Computed values

* Si(001)–Si2N2O interface, Si atom (bonded to 1 H at 1.47 Å, 1 O at 1.66 Å and 2 N at 1.70 to 1.71 Å; 2.1 Å from the defect's centre; 3.5 Å into the amorphous Si2N2O from the interface) at an N vacancy (charge 0; spin moment 1 μB; 2.7 Å into the amorphous Si2N2O from the interface) in a stack: HSE06 (remark: one small model of the interface; atoms move off their sites) IAO-derived net atomic charge q(Si) in the ground state 1.37 e
* Si3N4 on Si(001), Si atom (bonded to 1 N at 1.78 Å and 2 Si at 2.29 to 2.40 Å; 2.8 Å from the defect's centre; 1.2 Å into the Si from the interface) at an N vacancy with added 2 F (charge 0; spin moment 1 μB; at the interface) in a stack: HSE06 (remark: one small model of the interface) IAO-derived net atomic charge q(Si) in the ground state 0.39 e
* HfO2/SiO2 on s-Si0.5Ge0.5(001) (pseudomorphic to Si), Si atom (bonded to 2 Si at 2.35 to 2.41 Å and 1 Ge at 2.40 Å; 0.0 Å from the defect's centre; 0.6 Å into the Si0.5Ge0.5 from the Si0.5Ge0.5/SiO2 interface at the channel's upper face) at a Si dangling bond (backed by two Si and one Ge) (charge 0; spin moment 1 μB; 0.6 Å into the Si0.5Ge0.5 from the Si0.5Ge0.5/SiO2 interface at the channel's upper face) in a stack: HSE06 (remark: one small model of the interface; the alloy is an ordered stand-in) IAO-derived net atomic charge q(Si) in the ground state -0.03 e
* SiO2 on strained Si0.75Ge0.25(110) lattice-matched in plane to Si, Si atom (bonded to 1 F at 1.60 Å and 3 Si at 2.34 to 2.36 Å; bonded to the added F; 0.8 Å into the Si0.75Ge0.25 from the interface) at a Si dangling bond (backed by three Si, a centre of the Pb family) with added F (charge 0; 0.1 Å into the Si0.75Ge0.25 from the interface) in a stack: HSE06 (remark: one small model of the interface) IAO-derived net atomic charge q(Si) in the ground state 0.54 e
* a-HfO2/a-InGa3Zn2O8 stack, added Si atom (bonded to 4 O at 1.62 to 1.66 Å; 3.0 Å into the amorphous InGa3Zn2O8 from the interface) at Si on Ga's site with added H (charge +2; 1.8 Å into the amorphous InGa3Zn2O8 from the interface) in a stack: HSE06 (remark: one small model of the interface; includes a wider rearrangement of the stack) IAO-derived net atomic charge q(Si) in the ground state 1.71 e
* SiO2 film on (11-20)-oriented 4H-SiC, Si atom (bonded to 3 O at 1.61 to 1.67 Å and 1 Si at 2.37 Å; 1.1 Å from the defect's centre; 2.1 Å into the amorphous SiO2 from the interface) at an O vacancy (charge -2; 2.0 Å into the amorphous SiO2 from the interface) in a stack: HSE06 (remark: one small model of the interface; its carriers may lie in a trap of the stack's own; the defect has rebonded away from its first site) IAO-derived net atomic charge q(Si) in the ground state 1.39 e
* SiO2 film on the GaN(1-100) substrate, Si atom (bonded to 4 O at 1.59 to 1.85 Å; 2.7 Å from the defect's centre; 5.6 Å into the amorphous SiO2 from the interface) at an O vacancy (charge +2; 5.5 Å into the amorphous SiO2 from the interface) in a stack: HSE06 (remark: one small model of the interface) IAO-derived net atomic charge q(Si) in the ground state 1.83 e
* a-SiO2/a-InGaZnO4 stack, Si atom (bonded to 3 O at 1.58 to 1.69 Å and 1 Si at 2.39 Å; 1.4 Å from the defect's centre; 2.0 Å into the amorphous SiO2 from the interface) at an O vacancy (charge 0; 3.2 Å into the amorphous SiO2 from the interface) in a stack: HSE06 (remark: one small model of the interface) IAO-derived net atomic charge q(Si) in the ground state 1.31 e